DFT results

reaction Ru(C6H6)(chd)* → Ru(cyclo[CH2CHCHCHCHCH])(C6H6)* + H* on Ru(0001) precovered with 7.5 CO per nm², 1.59 nm² cell, chd: 1,3-cyclohexadiene; r2SCAN+rVV10//rev-vdW-DF2 (remark: the same calculation in rev-vdW-DF2 missed its lab check on clean surfaces' barriers; any barrier to entering the layer is left out); apparent activation barrier, referenced to the gas-phase reactant -1.15 eV
HCOOH* dissociation to HCOO* + H* on CO/Mo(321) with 9.0 CO species/nm², in-plane cell area 1.11 nm²; optB88-vdW//rev-vdW-DF2 (remark: the same calculation in rev-vdW-DF2 missed its lab check on clean surfaces' barriers; the layer has a lower arrangement that the search missed; the search may have missed a lower arrangement of the layer; any barrier to entering the layer is left out); apparent activation barrier, referenced to the gas-phase reactant -0.38 eV